Simulation summary

We ran r2SCAN on orthorhombic B6 La1 Mo2 [#71] and found that its reflectance (450 nm) is 44 %, its reflectance (550 nm) is 50 %, its reflectance (633 nm) is 54 % and its reflectance (650 nm) is 56 %. We ran r2SCAN+rVV10 on orthorhombic As1 Te5 [#65] and found that its reflectance (450 nm) is 84 %, its reflectance (550 nm) is 83 %, its reflectance (633 nm) is 84 % and its reflectance (650 nm) is 85 %. We ran r2SCAN on tetragonal B1 In1 Ir2 Ni1 [#123] and found that its reflectance (450 nm) is 45 %, its reflectance (550 nm) is 51 %, its reflectance (633 nm) is 50 % and its reflectance (650 nm) is 51 %. When ZrBi [P4/nmm] is calculated with r2SCAN+rVV10, the reflectance (450 nm) is 50 %, the reflectance (550 nm) is 53 %, the reflectance (633 nm) is 52 % and the reflectance (650 nm) is 52 %. We ran r2SCAN on monoclinic Ba1 In6 La5 [#10] and found that its reflectance (450 nm) is 56 %, its reflectance (550 nm) is 60 %, its reflectance (633 nm) is 60 % and its reflectance (650 nm) is 59 %. We ran r2SCAN on rhombohedral Mg2 Pd3 Si1 [#166] and found that its reflectance (450 nm) is 54 %, its reflectance (550 nm) is 61 %, its reflectance (633 nm) is 66 % and its reflectance (650 nm) is 66 %. We ran r2SCAN+rVV10 on Ba2IrS [P21/m] and found that its reflectance (450 nm) is 32 %, its reflectance (550 nm) is 32 %, its reflectance (633 nm) is 33 % and its reflectance (650 nm) is 33 %. We ran r2SCAN on NbMn4Al [F-43m] and found that its reflectance (450 nm) is 58 %, its reflectance (550 nm) is 61 %, its reflectance (633 nm) is 63 % and its reflectance (650 nm) is 64 %. When AcFeCoB2 [I-4m2] is calculated with r2SCAN, the reflectance (450 nm) is 39 %, the reflectance (550 nm) is 43 %, the reflectance (633 nm) is 48 % and the reflectance (650 nm) is 49 %. We ran r2SCAN on hexagonal Pd1 Pt1 Sn1 [#194] and found that its reflectance (450 nm) is 46 %, its reflectance (550 nm) is 48 %, its reflectance (633 nm) is 55 % and its reflectance (650 nm) is 56 %. When orthorhombic Al1 Co2 Hf2 [#71] is calculated with r2SCAN, the reflectance (450 nm) is 52 %, the reflectance (550 nm) is 54 %, the reflectance (633 nm) is 58 % and the reflectance (650 nm) is 58 %. When monoclinic Cu1 Zn13 [#12] is calculated with r2SCAN, the reflectance (450 nm) is 81 %, the reflectance (550 nm) is 80 %, the reflectance (633 nm) is 80 % and the reflectance (650 nm) is 80 %. When SrPd5As2 [Immm] is calculated with r2SCAN, the reflectance (450 nm) is 45 %, the reflectance (550 nm) is 48 %, the reflectance (633 nm) is 49 % and the reflectance (650 nm) is 49 %. We ran r2SCAN on Ca4Au3In [Pmmm] and found that its reflectance (450 nm) is 38 %, its reflectance (550 nm) is 58 %, its reflectance (633 nm) is 75 % and its reflectance (650 nm) is 77 %. We ran r2SCAN on orthorhombic Nb1 Rh1 Ta14 [#65] and found that its reflectance (450 nm) is 50 %, its reflectance (550 nm) is 53 %, its reflectance (633 nm) is 59 % and its reflectance (650 nm) is 61 %. When C14 LuMg2 [#194] is calculated with r2SCAN, the reflectance (450 nm) is 61 %, the reflectance (550 nm) is 48 %, the reflectance (633 nm) is 57 % and the reflectance (650 nm) is 62 %. We ran r2SCAN on orthorhombic Mg1 Zn5 Zr6 [#71] and found that its reflectance (450 nm) is 56 %, its reflectance (550 nm) is 57 %, its reflectance (633 nm) is 57 % and its reflectance (650 nm) is 56 %. We ran r2SCAN on SmIrIn [P-62m] and found that its reflectance (450 nm) is 53 %, its reflectance (550 nm) is 47 %, its reflectance (633 nm) is 48 % and its reflectance (650 nm) is 50 %. When cubic Cr4 Ir1 Ru1 [#216] is calculated with r2SCAN, the reflectance (450 nm) is 66 %, the reflectance (550 nm) is 66 %, the reflectance (633 nm) is 67 % and the reflectance (650 nm) is 67 %. When Mg4Sn2Bi [P21/m] is calculated with r2SCAN, the reflectance (450 nm) is 65 %, the reflectance (550 nm) is 65 %, the reflectance (633 nm) is 66 % and the reflectance (650 nm) is 66 %. When HgZnF5 [C2/c] is calculated with r2SCAN, the reflectance (450 nm) is 24 %, the reflectance (550 nm) is 27 %, the reflectance (633 nm) is 25 % and the reflectance (650 nm) is 25 %. When Sc2Se [P63/mmc] is calculated with r2SCAN, the reflectance (450 nm) is 28 %, the reflectance (550 nm) is 34 %, the reflectance (633 nm) is 40 % and the reflectance (650 nm) is 40 %. When tetragonal Ge2 Ni2 Pt1 Rh1 [#99] is calculated with r2SCAN, the reflectance (450 nm) is 47 %, the reflectance (550 nm) is 52 %, the reflectance (633 nm) is 54 % and the reflectance (650 nm) is 54 %. We ran r2SCAN+U on A-site-ordered perovskite SmCu3Mn4O12 and found that its reflectance (450 nm) is 28 %, its reflectance (550 nm) is 22 %, its reflectance (633 nm) is 22 % and its reflectance (650 nm) is 23 %.